First-principles data

Calculations on those unreacted Si-H bonds that were held in place (13 per cell) around the step C2H2(g) → C2H2* (at the two atoms of one dimer (bare Si and bare Si)) on 3C-SiC(001)-2×1, otherwise H-covered (1.5 nm² cell) with finite-field PBEsol (remark: not checked against measurements; each bond is taken as a local mode) yield a total IR int. of their str. modes (before step, out-of-plane E-field) of 124 km/mol.
Calculations on a free-standing (001) film of 2 cation layers cut from monoclinic (P21/c) Hf0.5Zr0.5O2 (Hf and Zr in alternate planes, with 2 × (O replaced by 2 F) on each face per 27 Å² cell) with HSE06 on r2SCAN+rVV10 geometries (remark: not checked against measurements; the bare film is only metastable) yield a reaction energy ΔEr of the pristine film with HF, releasing H2O, per O replaced by 2 F (negative if favourable) of -2.300 eV and an ionization energy shift with respect to the bare film (referenced to the bulk band edge, average of both faces) of 2.42 eV.
Calculations on subsurface interstitial H under the Mo/Si-terminated tetragonal MoSi2(110) surface (the most weakly bound atom of an adsorbed layer of 9.3 H atoms/nm² (5 per cell), with the others left on the surface, most stable site up to 2.15 Å deep) with r2SCAN+rVV10 on rescaled rev-vdW-DF2 geometries (remark: the same calculation in rev-vdW-DF2 missed its lab check on pure metals; reference state: metastable, as a structure with two adatoms bonded lies lower) yield an E − E(H on surface) of 1.15 eV.
Calculations on an O atom (in C4H10GaO3; bonded to O and C) of the adsorbed product of the step O-GaEt2* + O3 → O-GaEt(OOOEt)* (earlier: GaEt3 binds at O-H and loses Et as C2H6) on α-cristobalite SiO2(101) slab with single (Q3) silanols at a coverage of 4.9 nm⁻² (coverage 0.61 per nm²) with HSE06 ΔSCF on r2SCAN+rVV10 geometries (remark: its lab check passed, but had no case like this; the product may have lower forms) yield an O 1s binding energy (referenced to the vacuum level of the adsorbate-free surface, calibrated to one measured line) of 538.79 eV and an O 1s binding energy shift relative to the substrate peak of 0.84 eV.